Calculated properties

According to PBE0-D3(BJ)//ωB97X-D3(BJ), the gas-phase protolysis Ta(NH2)3Br2 + NH3 → Ta(NH2)4Br + HBr (remark: the same calculation in ωB97M-V missed its lab check on transition metals' reaction enthalpies) has a heat of reaction ΔH at 298 K of 69.1 kJ mol⁻¹. At the PBE0-D3(BJ)//ωB97X-D3(BJ) level, the reaction Ta(CH3)3Cl2(g) + Si2H6(g) → Ta(SiH3)(CH3)2Cl2(g) + SiH3CH3(g) (remark: not checked against measurements) shows a heat of reaction ΔH at 298 K of -2.6 kJ mol⁻¹. According to PBE0-D3(BJ)//ωB97X-D3(BJ), the gas-phase ligand exchange Cu(acac)2 + Al(CH3)3 → Cu(acac)(CH3) + Al(acac)(CH3)2 (acac: acetylacetonate) (remark: not checked against measurements) has a heat of reaction ΔH at 298 K of -91.2 kJ mol⁻¹. At the PBE0-D3(BJ)//ωB97X-D3(BJ) level, gas-phase Sc(N(CH3)2)3 + N2H4 → Sc(N(CH3)2)2(NH2NH) + HN(CH3)2 (remark: the same calculation in ωB97M-V missed its lab check on transition metals' reaction enthalpies) shows a heat of reaction ΔH at 298 K of -48.2 kJ mol⁻¹. According to PW6B95-D3(BJ)//ωB97X-D3(BJ), the gas-phase Cl/N(CH3)2 exchange between YCl3 and Al(N(CH3)2)3 yielding Y(N(CH3)2)Cl2 and Al(N(CH3)2)2Cl (remark: not checked against measurements) has a heat of reaction ΔH at 298 K of 24.3 kJ mol⁻¹. According to ωB97M-V//ωB97X-D3(BJ), the formation of WO(OH)BrCl2 from WO2Cl2 and HBr via gas-phase addition (remark: not checked against measurements) has a heat of reaction ΔH at 298 K of -35.0 kJ mol⁻¹, a free enthalpy of reaction ΔrG at 100 °C and 1 bar of 15.0 kJ mol⁻¹, a free enthalpy of reaction ΔrG at 200 °C and 1 bar of 28.7 kJ mol⁻¹, a free enthalpy of reaction ΔrG at 300 °C and 1 bar of 42.4 kJ mol⁻¹ and a free enthalpy of reaction ΔrG at 400 °C and 1 bar of 55.9 kJ mol⁻¹. At the PW6B95-D3(BJ)//ωB97X-D3(BJ) level, the gas-phase ligand exchange SiH2I2 + SiF4 → SiHFI2 + SiHF3 (remark: not checked against measurements) shows a heat of reaction ΔH at 298 K of 11.4 kJ mol⁻¹. According to r2SCAN-D4//ωB97X-D3(BJ), the gas-phase ligand exchange WO2Cl2 + Ga(CH3)3 → WO2(CH3)Cl + Ga(CH3)2Cl (remark: not checked against measurements) has a heat of reaction ΔH at 298 K of -29.8 kJ mol⁻¹. At the r2SCAN-D4//ωB97X-D3(BJ) level, the gas-phase reaction between TiF4 and GeH2 yielding the insertion product Ti(GeH2F)F3 (remark: the same calculation in ωB97M-V missed its lab check on transition metals' reaction enthalpies; the bond is only partly broken in the product) shows a heat of reaction ΔH at 298 K of -62.6 kJ mol⁻¹. At the PBE0-D3(BJ)//ωB97X-D3(BJ) level, the reaction of SiH2ClOCH3 with CH3OH to form SiH2(OCH3)2 and HCl in the gas phase shows a heat of reaction ΔH at 298 K of -2.2 kJ mol⁻¹. At the ωB97M-V//ωB97X-D3(BJ) level, the gas-phase reaction between RhCl3 and SiF2 yielding the insertion product Rh(SiClF2)Cl2 (remark: this method missed its lab check on transition metals' reaction enthalpies; a ground state's spin is unsure) shows a heat of reaction ΔH at 298 K of -305.9 kJ mol⁻¹, a free enthalpy of reaction ΔrG at 100 °C and 1 bar of -248.8 kJ mol⁻¹, a free enthalpy of reaction ΔrG at 200 °C and 1 bar of -233.0 kJ mol⁻¹, a free enthalpy of reaction ΔrG at 300 °C and 1 bar of -217.3 kJ mol⁻¹ and a free enthalpy of reaction ΔrG at 400 °C and 1 bar of -201.7 kJ mol⁻¹. At the r2SCAN-D4//ωB97X-D3(BJ) level, the gas-phase ligand exchange Ti(N(CH3)2)3Cp + AlCl3 → Ti(N(CH3)2)2CpCl + Al(N(CH3)2)Cl2 (remark: not checked against measurements) shows a heat of reaction ΔH at 298 K of -54.3 kJ mol⁻¹. According to PBE0-D3(BJ)//ωB97X-D3(BJ), SiF4 + AlI3 → SiF3I + AlFI2 (gas-phase ligand exchange) (remark: not checked against measurements) has a heat of reaction ΔH at 298 K of 48.7 kJ mol⁻¹. According to ωB97M-V//ωB97X-D3(BJ), IrCl(CO)3 + Si2H6 → IrH(CO)3 + SiH3SiH2Cl (gas-phase ligand exchange) (remark: not checked against measurements) has a heat of reaction ΔH at 298 K of -17.2 kJ mol⁻¹, a free enthalpy of reaction ΔrG at 100 °C and 1 bar of -25.7 kJ mol⁻¹, a free enthalpy of reaction ΔrG at 200 °C and 1 bar of -28.0 kJ mol⁻¹, a free enthalpy of reaction ΔrG at 300 °C and 1 bar of -30.4 kJ mol⁻¹ and a free enthalpy of reaction ΔrG at 400 °C and 1 bar of -32.8 kJ mol⁻¹. According to CCSD(T)//ωB97X-D3(BJ), the reaction of WH(O)2Cl with H2 to form WH2(O)2 and HCl in the gas phase (remark: the same calculation in ωB97M-V missed its lab check on transition metals' reaction enthalpies) has a heat of reaction ΔH at 298 K of 141.7 kJ mol⁻¹. At the ωB97M-V//ωB97X-D3(BJ) level, the reaction of SiF4 with CH3CH(CH3)OH to form SiF3OCH(CH3)2 and HF in the gas phase shows a heat of reaction ΔH at 298 K of 22.9 kJ mol⁻¹, a free enthalpy of reaction ΔrG at 100 °C and 1 bar of 29.0 kJ mol⁻¹, a free enthalpy of reaction ΔrG at 200 °C and 1 bar of 31.2 kJ mol⁻¹, a free enthalpy of reaction ΔrG at 300 °C and 1 bar of 33.4 kJ mol⁻¹ and a free enthalpy of reaction ΔrG at 400 °C and 1 bar of 35.5 kJ mol⁻¹. According to PBE0-D3(BJ)//ωB97X-D3(BJ), the gas-phase ligand exchange ZrH2Cl2 + AlH3 → ZrH3Cl + AlH2Cl (remark: not checked against measurements) has a heat of reaction ΔH at 298 K of 56.9 kJ mol⁻¹. According to CCSD(T)//ωB97X-D3(BJ), the reaction of MoCl2I3 with HI to form MoClI4 and HCl in the gas phase (remark: the same calculation in ωB97M-V missed its lab check on transition metals' reaction enthalpies) has a heat of reaction ΔH at 298 K of -17.1 kJ mol⁻¹. According to r2SCAN-D4//ωB97X-D3(BJ), the gas-phase protolysis RhF5I + HI → RhF4I2 + HF (remark: the same calculation in ωB97M-V missed its lab check on transition metals' reaction enthalpies; spin-contaminated; a ground state's spin is unsure; a species has a lower, rearranged form) has a heat of reaction ΔH at 298 K of -147.6 kJ mol⁻¹. According to CCSD(T)//ωB97X-D3(BJ), the gas-phase addition WOF4 + HBr → W(OH)BrF4 (remark: not checked against measurements) has a heat of reaction ΔH at 298 K of 23.3 kJ mol⁻¹. At the PBE0-D3(BJ)//ωB97X-D3(BJ) level, the abstraction reaction SiH(CH3)3 + Cl → Si(CH3)3 + HCl in the gas phase shows a heat of reaction ΔH at 298 K of -48.0 kJ mol⁻¹. At the r2SCAN-D4//ωB97X-D3(BJ) level, the formation of Ru(NH2)(OH)F4 from RuOF4 and NH3 via gas-phase addition (remark: not checked against measurements; spin-contaminated) shows a heat of reaction ΔH at 298 K of -47.1 kJ mol⁻¹. According to ωB97M-V//ωB97X-D3(BJ), the gas-phase protolysis Ni(acac)2 + HN(CH3)2 → Ni(N(CH3)2)(acac) + Hacac (Hacac: acetylacetone (enol), acac: acetylacetonate) (remark: this method missed its lab check on transition metals' reaction enthalpies; a ground state's spin is unsure) has a heat of reaction ΔH at 298 K of 116.8 kJ mol⁻¹, a free enthalpy of reaction ΔrG at 100 °C and 1 bar of 110.6 kJ mol⁻¹, a free enthalpy of reaction ΔrG at 200 °C and 1 bar of 108.8 kJ mol⁻¹, a free enthalpy of reaction ΔrG at 300 °C and 1 bar of 106.8 kJ mol⁻¹ and a free enthalpy of reaction ΔrG at 400 °C and 1 bar of 104.9 kJ mol⁻¹. According to ωB97M-V//ωB97X-D3(BJ), the gas-phase protolysis SnCl2 + CH3CH(CH3)OH → Sn(CH3CH(CH3)O)Cl + HCl has a heat of reaction ΔH at 298 K of 47.1 kJ mol⁻¹, a free enthalpy of reaction ΔrG at 100 °C and 1 bar of 57.5 kJ mol⁻¹, a free enthalpy of reaction ΔrG at 200 °C and 1 bar of 60.9 kJ mol⁻¹, a free enthalpy of reaction ΔrG at 300 °C and 1 bar of 64.3 kJ mol⁻¹ and a free enthalpy of reaction ΔrG at 400 °C and 1 bar of 67.7 kJ mol⁻¹.